formula; symmetry; case; theory; remark; work function Φ [eV]; measured
Ni1 S6 Ta2; -; neutral point defect Vac_Ta in a sheet, calculated in a cell of 27 atoms; AM05; doubtful; 5.09; -
(001) tetragonal Bi1 La2 Te1 surface; No. 141; 9.7 Å thick; HSE06; doubtful; 3.02; -
Ge2 Ru3 Ta1; -; film with its surfaces parallel to the (101) planes, thickness: approx. 11 Å, indexing: ordered cell; SCAN+rVV10; -; 4.70; -
NiIn3; P42/mnm; (100) surface, 13.5 Å film; HSEsol; -; 4.28; -
(110) tetragonal Ge1 Mo2 Si3 surface; No. 99; 6.8 Å thick; PBEsol; -; 4.33; -
(10-10) hexagonal Cu2 In3 Y3 surface; No. 189; 19.4 Å thick; HSE03; -; 3.43; -
Al1 Ca6 Ga1; -; film with its surfaces parallel to the (100) planes, ~13 Å thick ({110} of the parent tetragonal lattice), outermost Al replaced by Cd; PBEsol; -; 2.95; -
Ga8 Mg1 Pd6; -; film with its surfaces parallel to the (10-11) planes, about 12 Å thick, orientation given in the ordered crystal's axes, with tin in place of the outermost gallium; r2SCAN; -; 4.57; -
BaIrSnGe; P4/nmm; (100) surface, 6.3 Å film; LDA; doubtful; 2.67; -
Zr3Fe; Cmcm; (100) surface, 8.1 Å film; PBEsol; -; 3.45; -
(101) tetragonal Cr1 Rh2 surface; No. 139; 12.9 Å thick; r2SCAN; -; 4.50; -
(111) cubic triplatinum tetroxide surface; No. 223; 8.1 Å thick; HSE03; -; 5.82; -
(11-20) hexagonal Ga1 Mg4 Pt2 Si1 surface; No. 187; 10.8 Å thick; PBEsol; -; 4.26; -
(001) monoclinic Au1 Ca4 Pt1 surface; No. 15; 8.2 Å thick; HSE06; -; 2.90; -
(110) L21 SmCu2In surface; -; 4.7 Å thick; PBEsol; not the ground state; 2.68; -
Hf4Rh3Zn; I4/mmm; (100) surface, 4.6 Å film; HSE06; -; 3.98; -
(311) face-centered cubic metallic silver surface; -; 12.2 Å thick; PBEsol; -; 4.35; Ag (Fm-3m): work function = 4.7 eV (mean of literature values)
(10-10) trigonal Ag1 Cu2 Pd3 surface; No. 164; 4.7 Å thick; LDA; -; 5.17; -
Hf2PdAu3; P4mm; (110) surface, 9.9 Å film; r2SCAN+rVV10+SOC; -; 4.69; -
(100) tetragonal Au1 Rh2 Zr2 surface; No. 127; 7.3 Å thick; r2SCAN+SOC; doubtful: the cells may differ in a second way, such as a distortion that only some of them made, so their differences needn't come from the stated change; 3.83; -
CaNiCN; P4/nmm; (100) surface, 6.8 Å film; TM; -; 3.03; -
(10-10) hexagonal Ga2 Ru1 Sc6 surface; No. 189; 13.2 Å thick; HSE12; -; 3.22; -
(10-11) hexagonal Si3 Yb5 surface; No. 193; 11.9 Å thick; HSE06; -; 2.66; -
PtInF6; C2/m; sheet, 1 layer; HSE06+D3(BJ); -; 6.54; -